hydroxyl-covered wurtzite-type ZnO(0001) bearing 5.6 bridge-bonded OH groups per square nanometer, surface Zn atom (bonded to 4 O; 1.3 Å below the adsorbate-free surface's top heavy atom; one of 2 alike) beside intact adsorbed Cl2, 0.92 nm⁻² coverage
functional: r2SCAN on r2SCAN+rVV10 geometries
remark: the slab has an unscreened polarization field; partly dissociated, with a bond stretched by over 18%; at best metastable, as a reacted form is lower; a bond of the surface opens
Bader charge of Zn (ground state): 1.30 e
Bader charge of Zn (with the core hole, counting its charge): 1.87 e

Zn interstitial in amorphous SiBCN with an H content of 8%, charge: 0, configurational average over supercells
functional: r²SCAN
remark: the glass is a bond-switching model; the guest binds to a flaw of the glass in some cells
Bader charge of Zn (at the start of migration): 1.15 e
net spin moment (at the start of migration): 0.0 μB
distance from Zn to its nearest atom (at the start of migration): 1.93 Å
strain energy of the glass (at the start of migration): 2.20 eV

Os (P63/mmc, no. 194), zinc diffusion by exchange with a vacancy, substitutional on the Os site, paired with V_Os
functional: r²SCAN
Bader charge of Zn (at the transition state): 0.41 e
magnetic moment of Zn (at the transition state): 0 μB
relaxation volume (at the transition state): -1.2 Å³
shortest Zn-Os distance (at the transition state): 2.61 Å